Task: estimate the HSE06 result for a cubic NbFeIrAl(110) slab (space group F-43m, No. 216) (4.3 Å film).
Answer: net magnetic moment μ 0.3 Bohr magnetons per atom

Task: estimate the PBEsol result for neutral In on the Ga site in tetragonal Zr2InGa2 (space group P4/mbm, No. 127) (30-atom cell).
Answer: DOS within ~0.4 eV of EF 0.474 states/eV per atom

Q: What does PBEsol+DMFT give for tetragonal LaIrRhSnP (space group P4/nmm, No. 129)?
A: The calculated VBM–CBM gap is 0.0 eV.

Q: What does LDA give for hexagonal SrAl2 (space group P6/mmm, No. 191)?
A: The DOS within ~0.2 eV of EF is 0.538 states/eV per atom and the average Fermi velocity is 6.253 10⁵ m/s.